First-principles data

Formula, Symmetry, Case, Method, Remark, Principal ²⁹Si hyperfine value (smallest in size) [MHz], Principal ²⁹Si hyperfine value (middle in size) [MHz], Principal ²⁹Si hyperfine value (largest in size) [MHz]
4H-SiC, P63mc, "P on Si's site next to Ti on Si's site, 4H polytype, charge 0, spin 1/2, on the quasi-cubic site of Si and the quasi-cubic site of Si, about C1 symmetry, nucleus: Si with 4 C at 1.84 to 1.91 Å, 3.02 Å from the atom with the most spin", DFT-HSE06, the isotropic part lacks core polarization, -34.2, -34.8, -37.3